DFT results

BaYb4Te5 in R-3m, (0001) surface by r2SCAN+rVV10 => γ$_{surf}$ 0.96 J m⁻²
Th$_3$Ir$_3$O$_{11}$ in Pn$\bar{3}$ by r²SCAN => magnetic moment per atom 0.06 μ_B/atom